{"formula": "ZrCl4 adsorbate on a hydroxylated monoclinic HfO2(001) surface with a bridging OH coverage of 7.6 per nm²", "case": "intact molecule, surface coverage 0.95 nm^-2", "xc": "r²SCAN+rVV10", "shortest adsorbate–surface Cl–Hf distance [Å]": 2.64, "shortest adsorbate–surface Zr–O distance [Å]": 2.06, "length of the shortest O-H···Cl H-bond, measured from the surface H atom to the acceptor [Å]": 2.42, "largest Zr-Cl bond length change, adsorbed minus free molecule [Å]": 0.409}